Ca5Si2N6(11-1) surface (space group C2/c) by r2SCAN -> valence band maximum below the vacuum level 2.7 eV
Th(NO3)2(OH)2·2H2O (space group C2/c) by HSE06 -> n-type Fermi surface complexity factor Nv*K* from HSE06 0.9, HSE06 conduction-band effective mass in the light-mass direction 3.08 m₀, maximum eigenvalue of the electron effective mass tensor at the HSE06 level 5.74 m₀, minimum vertical separation between the two lowest conduction bands near the CBM (HSE06) 0.17 eV, assured Fermi surface complexity factor for electrons from HSE06 0.9, assured electron density-of-states effective mass (HSE06) 3.71 m₀
MoSr4O6 (space group R-3c) by r2SCAN -> G-modulus 48 GPa, modulus of elasticity 125 GPa
GaCd2CuTe4 (space group I-42m), temperature: 300, carriers: holes, doping: 19 by r2SCAN -> AMSET hole mobility along the second-best axis at room temperature 78 cm2/V·s, relative contribution of polar optical phonons to hole scattering in the pure crystal at room temperature 94 %, polar optical phonon scattering rate of holes in the pure crystal at room temperature 36.8 per ps, AMSET carrier mobility at a p-type doping level of 10¹⁹ cm⁻³ and T = 300 K 100 cm2/V·s, electrical conductivity σ computed with AMSET for 10¹⁹ cm⁻³ hole doping at room temperature 160 S/cm, doping-optimised p-type AMSET power factor along the most favourable axis at room temperature 27.4 μW/(cm K²)